Q: What does PBEsol on rescaled r²SCAN geometries give for the V_Ti–Cl complex in TiRu (space group Pm-3m, No. 221) (Cl with 8 Ru and 5 Ti neighbors, including Ti vacancy formation, chemical potentials from gaseous Cl2 for Cl and the pure element for Ti) (remark: not checked against measurements)?
A: The energy of solution ΔE_sol (ZPE not included) is 4.24 eV and the ZPE-corrected solution energy (ZPE from r2SCAN) is 4.26 eV.

Q: What does r²SCAN give for a Ga atom (with a share of the trapped electrons; neighbours O at 1.91, 1.91 and 1.94 Å; nearest metal Ga at 2.49 Å; 1.78 Å from the defect) at an O vacancy holding one H (charge -1; as H on metal; the missing O was bonded to 2 Ga and 1 Zn; nearest metals Ga at 1.2 Å, Ga at 1.8 Å, Zn at 2.1 Å, Ga at 3.4 Å and Ga at 3.7 Å) in amorphous Ga-Zn oxide (Ga:Zn = 1:1) (remark: a learned potential made the glass; metals trap two of the electrons)?
A: The additional s electron count in the atom's sphere compared with its defect-free value is 0.12.

Task: estimate the r²SCAN result for a Ga atom (bonded to 4 O; 3.91 Å from the defect) at an O vacancy holding two H (charge +2; as one H on metal and a hydroxyl; the missing O was bonded to 2 In and 2 Zn; nearest metals In at 2.1 Å, In at 2.1 Å, Zn at 2.2 Å, Zn at 2.5 Å and Ga at 3.4 Å) in a-InGaZnO4 obtained at a quenching rate of 3 K ps⁻¹ (remark: such values missed their lab check; a learned potential made the glass).
Answer: C_Q(⁷¹Ga) 12.2 MHz and quadrupolar asymmetry parameter ηQ 0.56

Task: estimate the r²SCAN result for Zr on In's site next to interstitial F in bixbyite In2O3 (space group Ia-3) (charge 0, on the In site with 6 O at 2.13 to 2.23 Å) (remark: such values missed their lab check, which had only other elements).
Answer: initial-state In 3d core-level shift (CLS) in binding energy vs. pristine bulk, mean over 2 atoms 2.9 Å from the defect centre 0.04 eV, initial-state In 3d core-level binding energy shift relative to the pristine crystal for an atom 3.1 Å from the defect center 0.15 eV, initial-state In 3d core-level binding energy shift relative to the pristine crystal for an atom 3.9 Å from the defect center -0.17 eV, initial-state In 3d core-level binding energy shift relative to the pristine crystal for an atom 4.2 Å from the defect center 0.16 eV and initial-state In 3d core-level binding energy shift relative to the pristine crystal for an atom 5.3 Å from the defect center -0.20 eV

Q: What does GGA-PBEsol give for monolayer MoTe2 with an adsorbed Mn_5 cluster (putative global minimum, unreacted with the surface) (remark: the same calculation in r2SCAN+rVV10 missed its lab check; an atom lies within the surface; includes the cost of raising sunken adatoms to the surface; rests on an intact structure that is metastable against reacting with the surface; a cluster changed between flat and heaped in this method; its magnetic state differs between methods; the flat form isn't level)?
A: The island binding energy per atom with respect to well-separated adatoms (> 0 if bound) is -1.07 eV and the adatom detachment energy (one atom, final state an isolated adatom) is -0.13 eV.

Q: What does G0W0@ωB97X-D3(BJ)//ωB97X-D3(BJ) give for gaseous SiCl3(NCO) (name: trichloro(isocyanato)silane)?
A: The binding energy of occupied level 1, counted from the highest, with levels of like energy grouped is 11.9 eV, the binding energy of occupied level 2, counted from the highest, with levels of like energy grouped is 12.0 eV, the binding energy of occupied level 3, counted from the highest, with levels of like energy grouped is 12.2 eV, the binding energy of occupied level 4, counted from the highest, with levels of like energy grouped is 12.8 eV, the binding energy of occupied level 5, counted from the highest, with levels of like energy grouped is 13.3 eV and the binding energy of occupied level 6, counted from the highest, with levels of like energy grouped is 15.2 eV.

Q: What does optB88-vdW//rev-vdW-DF2 give for the reaction iPr-amd* → CH3CH(CH3)NC(CH2)NCH(CH3)CH3* + H* on Al/Cu-terminated η2-CuAl(001) (axes b < c < a) (iPr-amd: N,N'-diisopropylacetamidinate) (remark: the same calculation in rev-vdW-DF2 missed its lab check)?
A: The energy barrier for the surface reaction from the adsorbed initial state is 1.43 eV.

Q: What does r²SCAN give for the Al-S complex formed by replacing two Ru atoms with one Al and one S in ruthenium (space group P63/mmc, No. 194) (supercell of 96 sites, pair distance 3.02 Å, ideal sites 2.65 Å apart, 2 shared host neighbours)?
A: The closest S-Ru contact is 2.35 Å and the offset Δr(S) from the lattice site is 0.49 Å.

Q: What does GGA-PBEsol give for the B adatom on the (110) surface of molybdenum (space group Im-3m, No. 229) (B adsorbed at the step of unreconstructed (5 4 -1) (step line along [1-11], 11.5 Å terraces), one per 8.1 Å of step, bonded to 2 Mo of the step foot, 1 Mo of the terrace and 1 Mo of the step edge) (remark: not checked against measurements)?
A: The energy relative to the most stable terrace site is -0.47 eV.

Task: estimate the LAK on r²SCAN geometries result for an O atom (bonded to 3 Ga at 1.88 to 1.92 Å) in amorphous GaZnO_x (Ga/Zn = 5/1) (quenched, defect-free, sample ID 6) (remark: such values missed their lab check; a learned potential made the glass).
Answer: ¹⁷O quadrupolar coupling constant C_Q 6.17 MHz

Q: What does rev-vdW-DF2 give for an ordered monolayer of the thiol C8H18S (R-SH → RS* + H*, R = octyl, H* on a surface anion) on unpassivated (110) face of rutile-structured GeO2 (Γ = 2.8 molecules nm⁻², 1/cell) (remark: this kind of calculation missed its lab check; sensitive to the slab's thickness; such tilts were far too large)?
A: The tail-group tilt (from surface normal) is 58 degrees.

Q: What does HSE06 ΔSCF on r²SCAN+rVV10 geometries give for an O atom (bonded to C; one of 4 alike) of intact adsorbed Mo(CO)6 on monoclinic HfO2(001) after fluorination, with 7.6 F atoms/nm² in bridge sites (surface coverage 0.95 nm⁻²) (remark: not checked against measurements; one of several forms of this termination; the surface is metastable, as it has a lower form)?
A: The core-level O 1s binding-energy shift relative to O bonded to C in gaseous hexacarbonylmolybdenum is 0.14 eV.